ScSbSe2Te in R3m was studied in PBE+D3(BJ), where its formation energy from the elements equals -0.82 eV atom⁻¹. Within PBE, substitutional In on the Mg site (In_Mg) in B4 MgO (on 1 of 18 sublattice sites) is found to have a calculated widest band gap in the vicinity of the Fermi level of 2.877 eV and a calculated HOMO-LUMO gap of 0.000 eV. Experiment gives undoped MgO (Fm-3m) a band gap of 7.7 eV (direct, optical). Within HSE06, the Si(110) surface in Ia-3 (H-terminated 4.7 Å slab) is found to have an electron affinity χ of 2.66 eV. N substituting for O (next to 1 La and 2 Y) in LaYO3 in Cm (11.1% N) was studied in PBE, where its unit-cell parameter a equals 13.64 Å, its cell length b equals 3.793 Å, its unit cell dimension c equals 9.270 Å, its average nearest-neighbor distance at the 3-coordinate dopant site equals 2.350 Å and its relative change in volume per atom equals 1.337 %. Fe2Ni3 in Immm was studied in EAM (force field), where its bulk modulus equals 147 GPa. Within WC, the RuIr(110) surface in P4/mmm (film 5.7 angstroms in thickness) is found to have an average DOS within approximately ±0.2 eV of the Fermi level of 1.439 states/eV per atom. Within PBEsol, PdSe in P-3m1 is found to have a unit-cell parameter a of 3.826 Å and a unit cell dimension c of 5.634 Å. Within PBEsol, the (11-20) surface of TaVC in P3m1 (6.0 Å film) is found to have an average DOS within approximately ±0.2 eV of the Fermi level of 0.993 states/eV per atom. Within LDA, FeNiB2 in Pmc21 (remark: doubtful) is found to have an average DOS within approximately ±0.2 eV of the Fermi level of 0.211 states/eV per atom. Within PBEsol, the ordered Si0.5Ge0.25Sn0.25(11-20) surface in P3m1 (H-terminated 4.0 Å slab) is found to have a calculated band gap of 2.47 eV. the ZrO2(100) surface in Pca2_1 (film 13.3 angstroms in thickness) was studied in HSE06, where its ionization potential equals 8.26 eV. The (110) surface of Mo2Cr in I4/mmm (10.9 Å film) was studied in rVV10 (remark: doubtful), where its work function Φ equals 4.79 eV. Within r2SCAN, the (010) surface of IrNiSi2 in Pmc21 (6.0 Å film) is found to have a work function Φ of 4.82 eV. A neutral F vacancy (V_F) (1-fold site) in PbF4 in I4/mmm (supercell size: 25 atoms, chemical potential limit: Pb-rich) was studied in PET-OMat-S+D3(BJ) (machine-learned potential), where its formation energy equals -0.69 eV. Within HSE06@PBE, Bi2Te2Se in R3m is found to have a calculated band gap of 0.70 eV. In the lab, Bi2Te2Se (R-3m) shows a band gap of 0.3 eV (n-type). Within PBEsol, LaB6 in Pm-3m is found to have an average DOS within approximately ±0.4 eV of the Fermi level of 0.126 states/eV per atom. CaCd3 in Pm-3m was studied in PBEsol, where its average DOS within approximately ±0.2 eV of the Fermi level equals 0.563 states/eV per atom. A two-dimensional crystal of ordered Zr0.5Ti0.5Te2 was studied in r2SCAN, where its work function Φ equals 4.97 eV. Within PBE+D3(BJ)-ATM, the PtTe2(10-10) surface in P-3m1 (film 14.0 angstroms in thickness) is found to have an average DOS within approximately ±0.2 eV of the Fermi level of 0.387 states/eV per atom. The (110) surface of zinc-blende AlP in F-43m (11.6 Å film) was studied in PBE, where its electron affinity χ equals 4.50 eV. Within rVV10, the YScInN3(010) surface in Imm2 (film 9.5 angstroms in thickness) is found to have an ionization potential of 4.13 eV. Within PBE, tetragonal HfO2 (remark: doubtful: it includes the strain energy of another functional's geometry) is found to have a formation energy from the elements of -3.51 eV atom⁻¹. In experiments on HfO2 (monoclinic, P21/c), the formation enthalpy is -1144.7 kJ/mol (298 K). Within r2SCAN, a two-dimensional crystal of GeSSe in P3m1 (2 layers thick) (remark: doubtful) is found to have an electron affinity χ of 6.13 eV. A neutral Si vacancy (next to 2 Ge and 2 Si) in GeSi2 in C2/m (36-atom cell) was studied in PBE (remark: doubtful), where its net spin magnetisation per cell equals 0.400 μB and its highest spin moment of any atom equals 0.062 μB. Within PBEsol, neutral Zr on the Hf site (Zr_Hf) in HfZrGeSiO8 in I-4 (48-atom supercell, referenced to the pure elements) (remark: doubtful) is found to have a formation energy of 0.34 eV. Substitutional Eu on the Lu site (Eu_Lu) (site 2 of 2) in Lu2NbVO8 in I-4 (on 1 of 4 sublattice sites) was studied in PBEsol, where its net spin magnetisation per cell equals 6 μB and its highest spin moment of any atom equals 5.936 μB. Within PBEsol, the AuScO2(10-10) surface in P6_3/mmc (film 8.4 angstroms in thickness) is found to have a specific surface energy of 0.81 J m⁻². A neutral Ga vacancy (next to 3 La and 6 Mg) in Mg3La3TlGa2 in P3 (27-atom cell, from the pure elements) was studied in PBEsol (remark: doubtful: it includes the strain energy of another functional's geometry), where its formation energy equals 2.18 eV. Within HSE06, the Sc2O3(0001) surface in R-3c (film 9.6 angstroms in thickness) is found to have a calculated band gap of 5.85 eV. Measurements on bulk Sc2O3 (bixbyite, Ia-3) find a band gap of 6.3 eV. Within PET-OMat-S (machine-learned potential), the (0001) surface of α-quartz SiO2 in P3221 (10.9 Å film) is found to have a specific surface energy of 2.24 J m⁻². In the lab, SiO2 (quartz, P3121) shows a mean surface energy of 0.78 J/m² (powder). Within SevenNet-0+D3(BJ) (machine-learned potential), SbI3Cl3F5 in P1 is found to have a formation energy from the elements of -1.25 eV atom⁻¹. ordered ZnS0.5Se0.5 in P3m1 was studied in PBE, where its unit-cell parameter a equals 3.942 Å, its unit cell dimension c equals 6.475 Å, its density ρ equals 4.607 g/cm3, its nearest-neighbor distance averaged over all atoms equals 2.389 Å and its minimum nearest-neighbour distance equals 2.358 Å.